SiH2Cl2 adsorbed on GaN(0001), with OH on three in four of the top Ga atoms and H2O on the rest, coverage 0.95 per nm², reacted: split into SiOH3Cl (with OH from the surface, unbound) and Cl (on Ga), 1 Si-Cl bond opened; HSE06-D3//r2SCAN+rVV10 (remark: not checked against measurements; the slab has an unscreened polarization field; the surface is metastable, as it has a lower form; other products may be lower); reactive adsorption energy from the gas (negative if exothermic) -1.22 eV
HF over Ir(111) partly covered by a (2×2) O adlayer of one-quarter monolayer in fcc threefold hollows, coverage 0.98 per nm², reacted: split into F (on Ir) and H (on O), 1 F-H bond opened; r2SCAN+rVV10 (remark: not checked against measurements; other products may be lower); reactive adsorption energy from the gas (negative if exothermic) -0.53 eV
O3 adsorbed on Ge(100)-(2×1), with one Cl on each dimer atom, coverage 0.78 per nm², reacted: split into 3 × O (on Ge), 2 O-O bonds opened; r2SCAN+rVV10 (remark: not checked against measurements; other products may be lower); reactive adsorption energy from the gas (negative if exothermic) -8.60 eV
SiF₄(ads) on dehydrated amorphous SiO₂, 1.4 free OH per 100 Å², strained Si exposed, coverage 0.69 per nm², reacted: split into SiF3 (on O) and F (on Si), 1 Si-F bond opened; r2SCAN+rVV10 (remark: this method missed its lab check; one small patch, and a learned potential made the glass; the surface is metastable, as it has a lower form; other products may be lower); reactive adsorption energy from the gas (negative if exothermic) -3.41 eV
H₂S on AlN(101̄0) with full NH₂ coverage of the top Al atoms and full H coverage of the top N atoms (one per atom), coverage 1.08 per nm², reacted: split into SH (unbound) and H (on N), 1 S-H bond opened; HSE06-D3//r2SCAN+rVV10 (remark: not checked against measurements; other products may be lower); reactive adsorption energy from the gas (negative if exothermic) -0.75 eV
HCOOH adsorbed on a bare MgO(100) slab, coverage 0.71 per nm², reacted: split into CHO2 (on Mg) and H (on O), 1 O-H bond opened; HSE06-D3//r2SCAN+rVV10 (remark: other products may be lower); reactive adsorption energy from the gas (negative if exothermic) -1.67 eV
Ta(NtBu)(NEt2)3 adsorbed on Si(100)-(2×1), with one OH and one H on each dimer, and every OH on the same side of the row, coverage 0.42 per nm², reacted: TaC16H40N4 (with H from the surface, on O); ωB97M-V//r2SCAN+rVV10 (remark: not checked against measurements; other products may be lower); reactive adsorption energy from the gas (negative if exothermic) -2.19 eV
HI adsorbed on bare cubic TaN(100), distorted, coverage 0.65 per nm², reacted: split into I (on Ta) and H (on Ta), 1 I-H bond opened; rev-vdW-DF2 (remark: the same calculation in r2SCAN+rVV10 missed its lab check; the thin slab distorts; the surface is metastable, as it has a lower form; other products may be lower); reactive adsorption energy from the gas (negative if exothermic) -2.67 eV
HfCp2Me2 adsorbed on β-Si3N4(0001) with 6.0 F and 6.0 NH per nm², coverage 0.67 per nm², reacted: split into HfC11H13F (with F from the surface, unbound) and CH3 (on Si), 1 Hf-C bond opened; ωB97M-V//r2SCAN+rVV10 (remark: not checked against measurements; other products may be lower); reactive adsorption energy from the gas (negative if exothermic) -1.57 eV
hexafluoroacetylacetone (enol) adsorbed on bare rutile TiO2(110), coverage 0.87 per nm², reacted: split into C5HO2F6 (on Ti) and H (on O), 1 O-H bond opened; rev-vdW-DF2//r2SCAN+rVV10 (remark: not checked against measurements; depends on the slab's thickness; other products may be lower); reactive adsorption energy from the gas (negative if exothermic) -1.81 eV
H₂O₂ adsorbed on Si₀.₅Ge₀.₅(100) with OH on the Si and H on the Ge of each dimer, on alternate sides of the row, coverage 0.82 per nm², reacted: split into O (on Si), OH (on Si) and OH2 (with OH from the surface, unbound), 1 O-O and 1 O-H bonds opened; HSE06-D3//r2SCAN+rVV10 (remark: not checked against measurements; one random arrangement of the alloy; other products may be lower); reactive adsorption energy from the gas (negative if exothermic) -5.55 eV
HF/hydroxylated m-ZrO₂(001), bridging OH density 7.5 nm⁻², coverage 0.93 per nm², reacted: split into F (on Zr) and H (on O), 1 F-H bond opened; rev-vdW-DF2//r2SCAN+rVV10 (remark: not checked against measurements; other products may be lower); reactive adsorption energy from the gas (negative if exothermic) -1.35 eV
CO₂/a-InGaZnO₄ with 6.9 surface OH groups per nm², coverage 0.86 per nm², reacted: CHO3 (with OH from the surface, on In and Zn); RPBE-D3//r2SCAN+rVV10 (remark: not checked against measurements; one small patch, and a learned potential made the glass; the surface is metastable, as it has a lower form; other products may be lower); reactive adsorption energy from the gas (negative if exothermic) -0.37 eV
TiCl₄ adsorbed on α-Al₂O₃(11̄02) fluorinated to 8.2 terminal (μ1) F and 8.2 bridging F per nm², coverage 0.82 per nm², reacted: split into TiCl3 (on F) and Cl (on Al), 1 Ti-Cl bond opened; HSE06-D3//r2SCAN+rVV10 (remark: not checked against measurements; the surface is metastable, as it has a lower form; other products may be lower); reactive adsorption energy from the gas (negative if exothermic) -2.51 eV
AlMe3 adsorbed on fluorinated β-Ga2O3(010), with 2.9 terminal F and 8.7 bridging F per nm², coverage 0.73 per nm², reacted: split into AlC2H6 (on F) and CH3 (on Ga), 1 Al-C bond opened; r2SCAN+rVV10 (remark: not checked against measurements; counts from the monomer, though the vapour can be largely dimers; the surface is metastable, as it has a lower form; other products may be lower); reactive adsorption energy from the gas (negative if exothermic) -3.66 eV
CF₂ on a-HfO₂ with 6.7 F per nm², coverage 0.84 per nm², reacted: split into CF (on Hf and O) and F (on Hf), 1 C-F bond opened; ωB97M-V//r2SCAN+rVV10 (remark: not checked against measurements; one small patch, and a learned potential made the glass; the surface is metastable, as it has a lower form; other products may be lower); reactive adsorption energy from the gas (negative if exothermic) -1.65 eV
ZnMe2 adsorbed on bare Mo(110), coverage 0.89 per nm², reacted: split into ZnCH3 (on Mo) and CH3 (on Mo), 1 Zn-C bond opened; rev-vdW-DF2 (remark: the same calculation in r2SCAN+rVV10 missed its lab check; other products may be lower); reactive adsorption energy from the gas (negative if exothermic) -2.24 eV
MoO2Cl2 adsorbed on hydroxylated bixbyite Y2O3(111), with 3.1 bridging OH per nm², coverage 0.52 per nm², reacted: split into MoO2Cl (on O and Y) and Cl (on Y), 1 Mo-Cl bond opened; RPBE-D3//r2SCAN+rVV10 (remark: not checked against measurements; other products may be lower); reactive adsorption energy from the gas (negative if exothermic) -2.52 eV
HBr on hydroxylated wurtzite ZnO (101̄0) with 3.0 on-top OH, 3.0 bridging OH and 3.0 co-adsorbed H₂O molecules per nm², coverage 0.75 per nm², reacted: split into Br (unbound) and H (on O), 1 Br-H bond opened; r2SCAN+rVV10 (remark: not checked against measurements); reactive adsorption energy from the gas (negative if exothermic) -1.41 eV
acetic acid adsorbed on TiN(111), with a full layer of O in the places of the next N, coverage 1.08 per nm², reacted: split into C2H3O2 (on Ti) and H (on O), 1 O-H bond opened; r2SCAN+rVV10 (remark: not checked against measurements; an idealized termination; other products may be lower); reactive adsorption energy from the gas (negative if exothermic) -1.31 eV
SiCl₄ bound to hydroxylated bixbyite-phase In₂O₃(111), areal density of bridging OH 3.4/nm², coverage 0.56 per nm², reacted: split into SiCl3 (on O) and Cl (on In), 1 Si-Cl bond opened; RPBE-D3//r2SCAN+rVV10 (remark: not checked against measurements; other products may be lower); reactive adsorption energy from the gas (negative if exothermic) -2.28 eV